{"formula": "CaCdTeO5", "sg": "C2", "xc": "DFT-r2SCAN", "E_form [eV/atom]": -1.81}
{"formula": "orthorhombic Li5 Mg1 Nb1 P4", "sg": "Pmmn", "xc": "DFT-r2SCAN", "E_form [eV/atom]": -0.78}